crystal	system	functional	remark	log10 of the net rate per site in s⁻¹, ignoring competing reactions (150 °C)	log10 of the net rate per site in s⁻¹, ignoring competing reactions (250 °C)	log10 of the net rate per site in s⁻¹, ignoring competing reactions (350 °C)	log10 of the net rate per site in s⁻¹, ignoring competing reactions (450 °C)
Si(100)-(2×1), with one H on each dimer atom, carrying the product of Si-H* + Ru(tmm)(CO)3 → Si-Ru(CO)3(tmm·H)*	reaction Ru(CO)3(tmm·H)* + H2 → RuH(CO)3* + tmm·H2, 1.18 nm² slab cell, gas phase at 10 Pa	transition-state theory on r2SCAN+rVV10	not checked against measurements; the precursor's own reaction is doubtful	-11.0	-8.2	-6.3	-5.0
amorphous MoO3 with 4.1 OH per nm² (a model of molybdenum's native oxide), carrying the product of Ru(dmbd)(CO)3 → Ru(dmbd)(CO)2* + CO	reaction Ru(dmbd)(CO)2* + H2 → RuH(dmbd)(CO)2* + H* (with that H on an atom that held the fragment), 1.46 nm² slab cell, gas phase at 10 Pa	transition-state theory on optB88-vdW//r2SCAN+rVV10	not checked against measurements; a structure isn't fully relaxed; from a constrained structure, not a true saddle; its electronic state is in doubt; one patch of a glass that a learned potential made; the adsorbed and transition states count from slightly different forms of the surface; the precursor's own reaction is doubtful; the product can fall back, so it assumes a further step that takes 1 s; the reference surface relaxed to a lower form; with estimated vibrations	-6.6	-6.1	-6.9	-7.4